Computed values

Within PBE0-D3(BJ)//ωB97X-D3(BJ), AlF3 + CH3CH2OH → Al(CH3CH2O)F2 + HF (gas-phase protonolysis) is found to have a reaction enthalpy ΔHr (298 K) of 38.4 kJ/mol. Within HSE06, an O vacancy plus H close to the interface between monoclinic-phase HfO2(001) and amorphous SiO2 (0.6 angstroms inside the SiO2 (amorphous) from interface 1) (remark: one site in one model; the passivant doesn't stay bonded at the defect; a nearby site is lower; a lower state of another sort isn't counted; includes a wider rearrangement of the stack; this method missed its lab check) is found to have a (+3/+1) charge transition level above the VBM of monoclinic HfO2 of 2.97 eV. Within ωB97X-D3(BJ), the gas-phase ligand exchange NbCp(CO)4 + AlH3 → NbH(CO)4 + AlH2Cp is found to have a length of the newly formed Nb–H bond in the first product of 1.76 Å, a Mayer bond order of the first product's new niobium–hydrogen bond of 0.75, a Hirshfeld charge of Nb in the first product of 0.42 e, an Al-C distance (new bond, second product) of 2.23 Å, a Mayer bond order of the new Al-C bond in the second product of 1.88 and a net charge on Al in the second product from Hirshfeld population analysis of 0.40 e. Within r2SCAN+rVV10, the reaction GeH3SiH3(g) → GeH2SiH3* + H* (dissociative adsorption) at two bonded surface atoms (bare Ge and bare Ge) on otherwise H-covered Ge(110) (1.36 nm² cell) (remark: not checked against measurements) is found to have a binding energy before reaction (negative if bound) of -0.45 eV and an energy of the product relative to the separated reactants of -1.84 eV. Within rev-vdW-DF2, a bilayer of GaSe-type Ga2SeTe (Te-Ga-Ga-Se from the bottom) on ZrSe2 sliding from AbC AccA to AbC BaaB stacking (stacking listed bottom to top, anions in uppercase, layers strained to a common in-plane lattice constant) (remark: not checked against measurements) is found to have a unit-cell parameter of 3.856 Å. an O vacancy near the interface of SiO2 on the polar faces of 4H-SiC (model 3) (0.8 Å into the amorphous SiO2 from interface 1, the Si face, (0001), of 4H-SiC against SiO2) was studied in TASK (remark: one site in one model; shallow levels aren't counted), where its energetically favored charge state across the whole 4H-SiC bandgap equals 0.00 e. Within rev-vdW-DF2, NH2 adsorbed on Ir(111) precovered with 9.7 O per nm² (1.03 nm² cell) (remark: this method missed its lab check on clean surfaces; the layer rearranges into a higher form than its reference, and a lower one may exist; the search may have missed a lower arrangement of the layer) is found to have a reaction energy of formation from gaseous NH3 and gaseous H2 of 0.34 eV and a ΔE_ads relative to the clean surface (positive = weaker adsorption) of 0.84 eV. Within LAK on r2SCAN geometries, a Zn atom (bonded to 4 O at 1.94 to 2.00 Å) in amorphous ternary oxide containing gallium and zinc in a mole ratio of 5 to 1 (defect-free quenched configuration #7) (remark: such values missed their lab check; a learned potential made the glass) is found to have a ⁶⁷Zn quadrupole coupling constant (C_Q) of 15.9 MHz. Within HSE06, the point defect Y(Zr) in monoclinic ZrO2 (charge 0, spin 1/2, about C1 symmetry, nucleus: Y with 7 O at 2.17 to 2.37 Å, part of the defect, 2.37 Å from the atom with the most spin) (remark: a lower, rearranged state exists; the isotropic part lacks core polarization) is found to have a ⁸⁹Y Fermi contact coupling a_iso of 3.31 MHz and an A_dip(⁸⁹Y) (A∥ = A_iso + 2A_dip) of 0.12 MHz. Ta on Ga's site in wurtzite GaN (space group P63mc) (charge +1, spin 1/2, about Cs symmetry, nucleus: Ga with 4 N at 1.93 to 1.97 Å, 3.19 Å from the atom with the most spin) was studied in r2SCAN on HSE06 geometries (remark: the isotropic part lacks core polarization; in a test radical the isotropic part was over 25% off the all-electron value), where its A_iso(⁶⁹Ga) equals 211 MHz and its dipolar hyperfine coupling T(⁶⁹Ga) (A∥ = A_iso + 2T) equals 4.61 MHz. the reaction Al(N(CH3)2)I* → AlI* + N(CH3)2* on Al/Cu-terminated η2-CuAl(001) (axes b < c < a) was studied in rev-vdW-DF2 (remark: this method missed its lab check; a lower path, on which other bonds change too, may exist), where its reaction barrier measured from the adsorbed reactant equals 1.23 eV. Within HSE06, an N dangling bond (backed by two Si) with added F near the interface of Si3N4 on the polar faces of GaN (1.8 Å into the amorphous Si3N4 from interface 2, the N face, (000-1), of GaN against Si3N4) (remark: one site in one model; the site was built around H, so may be tight; a lower structure may be missing; the passivant doesn't stay bonded at the defect; the defect moves or rebonds away from this site; not checked against measurements) is found to have a binding energy of F referenced to interstitial F (4.7 Å into the amorphous Si3N4), Fermi energy at mid-gap of GaN, positive = bound of 0.59 eV and an energy gained by binding F, relative to interstitial F 4.7 Å into a-Si3N4, for EF at the GaN conduction-band edge of 0.41 eV. (Sc, Ta) co-doped SrZrO3 perovskite (1 Sc and 1 Ta on Zr sites per 8 f.u.) (lowest-energy arrangement found, stress-free, space group P-1, pseudocubic axes with a ≤ b ≤ c, single domain at 0 K, clamped strain) was studied in PBEsol (remark: the same calculation in r2SCAN+rVV10 missed its lab check; its force constants are noisier than usual), where its mean static relative permittivity equals 38.8, its εa(0) equals 38.5, its static dielectric constant along b equals 38.8 and its static εr along c equals 39.2. Within r2SCAN, a •N≡Si2Ga center near the Si3N4 interface with polar Al0.25Ga0.75N surfaces (1.4 Å into the amorphous Si3N4 from interface 1, the metal face, (0001), of Al0.25Ga0.75N against Si3N4, total charge 0, reaction: N-H → bare N + H on a nearby anion) (remark: one path at one site in one model; not checked against measurements) is found to have a reaction energy of 0.99 eV. Within BEEF-vdW on rev-vdW-DF2 geometries, an ordered monolayer of the thiol C8H18S (R-SH → RS* + ½ H2, R = octyl) on bare (100)-oriented TiC surface (remark: not checked against measurements; a small difference, which magnifies errors) is found to have an energy change per molecule added on taking the packing density from 3.57 to 4.29 per nm² (negative if energy is released) of 0.4 eV and an energy change per molecule added on taking the packing density from 4.29 to 5.36 per nm² (negative if energy is released) of -0.7 eV. Within DD-r2SCAN, Be on Al's site next to Be on Al's site in zinc-blende AlAs (space group F-43m) (in its lowest form at each charge) (remark: not checked against measurements) is found to have an E(0/-) - E_VBM of 0.33 eV, a pressure coefficient of the energy separation from the VBM up to the (0/-1) level of -40 meV/GPa and a d[EC − ε(0/-1)]/dP of 22 meV/GPa.